Calculated properties

compound & case & theory & remark & result \\
\hline
the aqueous cleavage of the Si-O bond of SiF2-O in the ring SiF2O(SiH2O) (a cluster model of strained SiO2) by acid hydrolysis with H3O⁺ & 3 further explicit waters, etchant at 1 mol/L, associative path & LC-ωPBE-D3(BJ)/SMD//B3LYP-D4 & this method missed its lab check; rough, as its top isn't a saddle; probably too high, as the hydronium must stay beside the bond & overall free-energy barrier ΔG‡ (25 °C, largest climb from the reactants or any earlier minimum) 38.4 kJ mol⁻¹; log10 of the Eyring rate constant per bond (s⁻¹) at 25 °C and 1 M etchant 6.1 \\
the aqueous cleavage of the Si-H bond of SiH-H on an edge of a ten-atom cage cut from silicon and capped with H, as on a (100) face (a cluster model of silicon) by HF2⁻ & 3 further explicit waters, etchant at 1 mol/L, associative path & r²SCAN-D4/SMD//B3LYP-D4 & this method missed its lab check; a structure keeps a stray imaginary mode; the vibrations don't confirm a saddle; B3LYP-D4 and ωB97M-V disagree, so the saddle may be misplaced & overall free-energy barrier ΔG‡ (25 °C, largest climb from the reactants or any earlier minimum) 107.7 kJ mol⁻¹; log10 of the Eyring rate constant per bond (s⁻¹) at 25 °C and 1 M etchant -6.1 \\
breaking of the silicon–silicon bond in SiH2(OH)-Si(SiH3)(GeH3)2 (a molecular model of SiGe) by reaction with liquid water & +3 explicit H2O, pure H2O, direct, no adduct & PBE0-D3(BJ)/SMD//B3LYP-D4 & this method missed its lab check & overall free-energy barrier ΔG‡ (25 °C, largest climb from the reactants or any earlier minimum) 76.6 kJ mol⁻¹; log10(k_Eyring/s⁻¹) per bond at 25 °C in pure water -0.6 \\
cleavage of the Si–N bond in the silicon nitride model cluster Si(OH)3-NHSiH3 by aqueous OH⁻ in the presence of N(CH3)4⁺ & 3 additional explicit water molecules, 1 M preassociated etchant, associative pathway & PBE0-D3(BJ)/SMD//B3LYP-D4 & this method missed its lab check; ωB97M-V's Si-N barriers are far below those from measured etch rates & overall free-energy barrier ΔG‡ (25 °C, largest climb from the reactants or any earlier minimum) 62.2 kJ mol⁻¹; decadic logarithm of the Eyring–Polanyi rate per bond in s⁻¹ at 25 °C with the pre-formed etchant complex at 1 mol dm⁻³ 1.9 \\
the aqueous cleavage of the Si-N bond of SiCl(OH)2-NHSiH3 (a cluster model of nitride with leftover Cl) by acid hydrolysis with H3O⁺ & 3 further explicit waters, etchant at 1 mol/L, an alternative to the lowest path found, associative path & ωB97M-V/C-PCM//B3LYP-D4 & this method missed its lab check; ωB97M-V's Si-N barriers are far below those from measured etch rates & overall free-energy barrier ΔG‡ (25 °C, largest climb from the reactants or any earlier minimum) 68.3 kJ mol⁻¹ \\
aqueous Si-H hydrolysis of the SiGeSn model cluster Si(SiH3)(SnH3)(OH)-H by H2O & in pure water, 3 extra waters treated explicitly, associative pathway other than the most favorable one found & r²SCAN-D4/SMD//B3LYP-D4 & this method missed its lab check; a structure keeps a stray imaginary mode & overall free-energy barrier ΔG‡ (25 °C, largest climb from the reactants or any earlier minimum) 89.7 kJ mol⁻¹ \\
aqueous hydrolysis of the Si–O bond in the Ti silicate model cluster Si(OH)3-OTi(OH)3 with the assistance of H3PO4 & associative pathway, 3 additional explicit waters, etchant concentration 1 mol/L & PBE0-D3(BJ)/SMD//B3LYP-D4 & this method missed its lab check; the metal has fewer neighbors than in many solids, so may react far more easily than its film; the metal may hold too few waters; forms with a further bridge, which can be much lower, were left out & overall free-energy barrier ΔG‡ (25 °C, largest climb from the reactants or any earlier minimum) 79.1 kJ mol⁻¹; log10 of the Eyring rate constant per bond (s⁻¹) at 25 °C and 1 M etchant -1.1 \\
aqueous oxidation of the Si-H bond of Si(OSiH3)3-H (a cluster model of silicon's native oxide) by H2O2 with H3O⁺ & 3 further explicit waters, etchant at 1 mol/L, its parts already together, an alternative to the lowest path found, one-step oxidation & PBE0-D3(BJ)/SMD//B3LYP-D4 & this method missed its lab check & overall free-energy barrier ΔG‡ (25 °C, largest climb from the reactants or any earlier minimum) 120.4 kJ mol⁻¹ \\
rupture of the Si–N linkage upon HF2⁻ attack on Si(NHSiH3)2(NH2)–NHSiH3 (a molecular model of silicon nitride) in aqueous media & associative pathway, 3 additional explicit waters, etchant concentration 1 mol/L & LC-ωPBE-D3(BJ)/SMD//B3LYP-D4 & this method missed its lab check; probably overstates the barrier, as another protonated group would leave first; ωB97M-V's Si-N barriers are far below those from measured etch rates & overall free-energy barrier ΔG‡ (25 °C, largest climb from the reactants or any earlier minimum) 73.6 kJ mol⁻¹; log10 of the Eyring rate constant per bond (s⁻¹) at 25 °C and 1 M etchant -0.1 \\
wet-etch step in which HF in water breaks the Ge-O bond of GeF3-OSiH3 (cluster model of the oxide formed on SiGe) & 1 M etchant, 3 more waters treated explicitly, associative channel, distinct from the lowest-lying path found & ωB97M-V/SMD//B3LYP-D4 & this method missed its lab check; rough, as a constrained structure stands in for a saddle & overall free-energy barrier ΔG‡ (25 °C, largest climb from the reactants or any earlier minimum) 44.6 kJ mol⁻¹ \\
aqueous In(OH)2(H2O)-NH2 + H3PO4 reaction (In–N cleavage, InN cluster model) & 3 extra explicit H2O, [etchant] = 1 M, incoming ligand coordinates to the metal first & r²SCAN-D4/SMD//B3LYP-D4 & this method missed its lab check; the metal has fewer neighbors than in many solids, so may react far more easily than its film; the metal may hold too few waters; ωB97M-V's barriers on metals are below measured ones & overall free-energy barrier ΔG‡ (25 °C, largest climb from the reactants or any earlier minimum) 61.9 kJ mol⁻¹; log10 of the Eyring rate constant per bond (s⁻¹) at 25 °C and 1 M etchant 2.0 \\
breaking of the Si-C bond by H2O attack on Si(OSiH3)(OH)2-CH3 (a molecular model of low-k organosilicate) in aqueous media & 3 additional explicit water molecules, pure water, associative mechanism & ωB97M-V/C-PCM//B3LYP-D4 & this method missed its lab check; a lower path may exist & overall free-energy barrier ΔG‡ (25 °C, largest climb from the reactants or any earlier minimum) 205.2 kJ mol⁻¹; log10(k_Eyring/s⁻¹) per bond at 25 °C in pure water -23.2 \\
the aqueous cleavage of the Si-O bond of SiF3-OSiH3 (a cluster model of SiO2) by HF with HCl & 3 further explicit waters, etchant at 1 mol/L, its parts already together, an alternative to the lowest path found, associative path & DLPNO-CCSD(T)/CBS//B3LYP-D4 plus ωB97M-V/SMD solvation & this method missed its lab check & overall free-energy barrier ΔG‡ (25 °C, largest climb from the reactants or any earlier minimum) 46.7 kJ mol⁻¹ \\
wet-chemical Ge-H bond oxidation by aqueous H2O2 in a Ge(SiH3)2(OH)-H cluster representing SiGe & microsolvated by 3 additional waters, 1 mol/L etchant, concerted oxidation & LC-ωPBE-D3(BJ)/SMD//B3LYP-D4 & this method missed its lab check; B3LYP-D4 and ωB97M-V disagree, so the saddle may be misplaced; ωB97M-V's barriers for Ge and SiGe are far above those from measured etch rates & overall free-energy barrier ΔG‡ (25 °C, largest climb from the reactants or any earlier minimum) 178.2 kJ mol⁻¹; log10 of the Eyring rate constant per bond (s⁻¹) at 25 °C and 1 M etchant -18.4 \\
cleavage of the Sn–O bond in the tin-oxo resist model cluster Sn(CH3)(OH)2-OSn(OH)2CH3 by aqueous HF & 3 extra explicit H2O, [etchant] = 1 M, incoming ligand coordinates to the metal first & ωB97M-V/SMD//B3LYP-D4 & this method missed its lab check; the metal has fewer neighbors than in many solids, so may react far more easily than its film; the metal may hold too few waters; ωB97M-V's barriers on metals are below measured ones; forms with a further bridge, which can be much lower, were left out & overall free-energy barrier ΔG‡ (25 °C, largest climb from the reactants or any earlier minimum) 46.9 kJ mol⁻¹; log10 of the Eyring rate constant per bond (s⁻¹) at 25 °C and 1 M etchant 4.6 \\
Si–Si bond breaking by NH3 attack on SiH(SiH3)2-SiH3 in water (cluster model for Si) & with 3 extra explicit water molecules and 1 M etchant, via a direct route with no adduct, other than the lowest route identified & ωB97M-V/SMD//B3LYP-D4 & this method missed its lab check; rough, as a constrained structure stands in for a saddle & overall free-energy barrier ΔG‡ (25 °C, largest climb from the reactants or any earlier minimum) 159.0 kJ mol⁻¹ \\
Sn silicate Sn-O scission by HF with H3O⁺ (aqueous, cluster model Sn(OH)3-OSi(OH)3) & 1 M pre-complexed etchant, +3 explicit H2O, new metal-ligand bond forms first & LC-ωPBE-D3(BJ)/SMD//B3LYP-D4 & this method missed its lab check; the metal has fewer neighbors than in many solids, so may react far more easily than its film; the metal may hold too few waters; ωB97M-V's barriers on metals are below measured ones; forms with a further bridge, which can be much lower, were left out & overall free-energy barrier ΔG‡ (25 °C, largest climb from the reactants or any earlier minimum) 70.0 kJ mol⁻¹; decadic logarithm of the Eyring–Polanyi rate per bond in s⁻¹ at 25 °C with the pre-formed etchant complex at 1 mol dm⁻³ 0.5 \\
aqueous oxidation of the Si-H bond of Si(SiH3)(PH2)(OH)-H (a cluster model of silicon with phosphorus) by peracetic acid & 3 additional explicit water molecules, 1 M etchant, stepwise oxidation & LC-ωPBE-D3(BJ)/SMD//B3LYP-D4 & this method missed its lab check & overall free-energy barrier ΔG‡ (25 °C, largest climb from the reactants or any earlier minimum) 134.7 kJ mol⁻¹; log10 of the Eyring rate constant per bond (s⁻¹) at 25 °C and 1 M etchant -10.8 \\
oxidative attack of H2O2 on the Si–Ge bond of the Si(OH)3–GeH3 cluster model of SiGe in water & 3 extra explicit H2O, [etchant] = 1 M, multistep oxidation, not the lowest path found & r²SCAN-D4/SMD//B3LYP-D4 & this method missed its lab check; ωB97M-V's barriers for Ge and SiGe are far above those from measured etch rates & overall free-energy barrier ΔG‡ (25 °C, largest climb from the reactants or any earlier minimum) 58.1 kJ mol⁻¹ \\
the aqueous oxidation of the In-As bond of In(OH)2(H2O)-AsH2 (a cluster model of InAs) by H2O2 with H3O⁺ & 3 further explicit waters, etchant at 1 mol/L, its parts already together, multistep oxidation & ωB97M-V/SMD//B3LYP-D4 & this method missed its lab check; B3LYP-D4 and ωB97M-V disagree, so the saddle may be misplaced; probably too high, as this functional overestimates saddles with a long O-O bond; the metal has fewer neighbors than in many solids, so may react far more easily than its film; the metal may hold too few waters; ωB97M-V's barriers on metals are below measured ones & effective activation Gibbs energy at 25 °C (maximum rise above the lowest preceding minimum, reactants and off-path minima included) 127.5 kJ mol⁻¹; decadic logarithm of the Eyring–Polanyi rate per bond in s⁻¹ at 25 °C with the pre-formed etchant complex at 1 mol dm⁻³ -9.6 \\
aqueous cleavage of the B-O bond of B(OH)2-OPO(OH)2 (a cluster model of borophosphosilicate glass) by acid hydrolysis with H3O⁺ & 1 M etchant, 3 more waters treated explicitly, associative channel, distinct from the lowest-lying path found & ωB97M-V/SMD//B3LYP-D4 & this method missed its lab check; probably too high, as the hydronium must stay beside the bond & overall free-energy barrier ΔG‡ (25 °C, largest climb from the reactants or any earlier minimum) 46.1 kJ mol⁻¹ \\
aqueous cleavage of the Si-N bond of Si(NH2)3-NH2 (a cluster model of silicon nitride) by water (helped by acetic acid) & associative pathway, 3 additional explicit waters, etchant concentration 1 mol/L & r²SCAN-D4/SMD//B3LYP-D4 & this method missed its lab check; ωB97M-V's Si-N barriers are far below those from measured etch rates & overall free-energy barrier ΔG‡ (25 °C, largest climb from the reactants or any earlier minimum) 37.1 kJ mol⁻¹; log10 of the Eyring rate constant per bond (s⁻¹) at 25 °C and 1 M etchant 6.3 \\
the aqueous cleavage of the P-O bond of PO(OH)2-OSi(OH)3 (a cluster model of phosphosilicate glass) by F⁻ & 3 further explicit waters, etchant at 1 mol/L, associative path & r²SCAN-D4/SMD//B3LYP-D4 & this method missed its lab check & overall free-energy barrier ΔG‡ (25 °C, largest climb from the reactants or any earlier minimum) 110.0 kJ mol⁻¹; log10 of the Eyring rate constant per bond (s⁻¹) at 25 °C and 1 M etchant -6.5 \\
the aqueous cleavage of the Ge-Si bond of Ge(OH)3-SiH3 (a cluster model of SiGe) by water & 3 further explicit waters, in pure water, associative path & PBE0-D3(BJ)/SMD//B3LYP-D4 & this method missed its lab check; ωB97M-V's barriers for Ge and SiGe are far above those from measured etch rates & overall free-energy barrier ΔG‡ (25 °C, largest climb from the reactants or any earlier minimum) 162.8 kJ mol⁻¹; log10(k_Eyring/s⁻¹) per bond at 25 °C in pure water -15.7 \\
oxidation of the Si–Ge bond in the SiGe cluster model Si(GeH3)(OH)2-GeH3 by ClO⁻ in water & 3 additional explicit water molecules, 1 M etchant, stepwise oxidation & ωB97M-V/SMD//B3LYP-D4 & this method missed its lab check; ωB97M-V's barriers for Ge and SiGe are far above those from measured etch rates & overall free-energy barrier ΔG‡ (25 °C, largest climb from the reactants or any earlier minimum) 40.0 kJ mol⁻¹; log10 of the Eyring rate constant per bond (s⁻¹) at 25 °C and 1 M etchant 5.8; decimal logarithm of the second-order Eyring rate coefficient per bond in dm³ mol⁻¹ s⁻¹ at 25 °C and infinite dilution 5.8 \\
the aqueous cleavage of the Si-C bond of Si(OH)3-CH2CH2SiH3 (a cluster model of SiC or SiCO) by HF & 3 further explicit waters, etchant at 1 mol/L, an alternative to the lowest path found, associative path & PBE0-D3(BJ)/SMD//B3LYP-D4 & this method missed its lab check & overall free-energy barrier ΔG‡ (25 °C, largest climb from the reactants or any earlier minimum) 165.1 kJ mol⁻¹ \\
Si–C acid hydrolysis by H3O⁺(aq) in SiC or SiCO modeled as a Si(OH)3-CH2SiH3 cluster & with 2 extra explicit water molecules and 1 M etchant, via a direct route with no adduct, other than the lowest route identified & LC-ωPBE-D3(BJ)/SMD//B3LYP-D4 & this method missed its lab check; probably too high, as the hydronium must stay beside the bond & overall free-energy barrier ΔG‡ (25 °C, largest climb from the reactants or any earlier minimum) 150.8 kJ mol⁻¹ \\
neutral Si–Ge bond hydrolysis in SiF3–GeH3 (SiGe cluster model) in water & 3 additional explicit water molecules, pure water, associative mechanism & LC-ωPBE-D3(BJ)/SMD//B3LYP-D4 & this method missed its lab check; ωB97M-V's barriers for Ge and SiGe are far above those from measured etch rates & overall free-energy barrier ΔG‡ (25 °C, largest climb from the reactants or any earlier minimum) 94.3 kJ mol⁻¹; log10(k_Eyring/s⁻¹) per bond at 25 °C in pure water -3.7 \\
oxidation of In(OH)2(H2O)-PH2 (cluster representation of InP) at its In–P bond by the aqueous H2O2/H3O⁺ system & 3 additional explicit water molecules, 1 M preassociated etchant, stepwise oxidation & ωB97M-V/SMD//B3LYP-D4 & this method missed its lab check; probably too high, as this functional overestimates saddles with a long O-O bond; the metal has fewer neighbors than in many solids, so may react far more easily than its film; the metal may hold too few waters; ωB97M-V's barriers on metals are below measured ones & effective activation Gibbs energy at 25 °C (maximum rise above the lowest preceding minimum, reactants and off-path minima included) 116.5 kJ mol⁻¹; decadic logarithm of the Eyring–Polanyi rate per bond in s⁻¹ at 25 °C with the pre-formed etchant complex at 1 mol dm⁻³ -7.6 \\
Si-C bond-breaking step in wet etching of low-k OSG (modeled by the SiF3-CH3 cluster) by aqueous F⁻ & associative pathway, 4 additional explicit waters, etchant concentration 1 mol/L & ωB97M-V/SMD//B3LYP-D4 & this method missed its lab check & overall free-energy barrier ΔG‡ (25 °C, largest climb from the reactants or any earlier minimum) 121.6 kJ mol⁻¹; log10 of the Eyring rate constant per bond (s⁻¹) at 25 °C and 1 M etchant -8.5; decimal logarithm of the second-order Eyring rate coefficient per bond in dm³ mol⁻¹ s⁻¹ at 25 °C and infinite dilution -7.7 \\
aqueous-phase scission of the Si-C linkage by HF in the Si(CH3)2(OH)-CH3 cluster representing a low-κ SiCOH dielectric & with 3 extra explicit water molecules and 1 M etchant, via a direct route with no adduct, other than the lowest route identified & PBE0-D3(BJ)/SMD//B3LYP-D4 & this method missed its lab check & overall free-energy barrier ΔG‡ (25 °C, largest climb from the reactants or any earlier minimum) 179.3 kJ mol⁻¹ \\
OH⁻-mediated Si–O bond breaking with N(CH3)4⁺ participation in the SiO2 model compound Si(OH)3-OSi(OH)3 in water & 3 additional explicit water molecules, 1 M preassociated etchant, associative pathway & r²SCAN-D4/SMD//B3LYP-D4 & this method missed its lab check & overall free-energy barrier ΔG‡ (25 °C, largest climb from the reactants or any earlier minimum) 53.5 kJ mol⁻¹; decadic logarithm of the Eyring–Polanyi rate per bond in s⁻¹ at 25 °C with the pre-formed etchant complex at 1 mol dm⁻³ 3.4 \\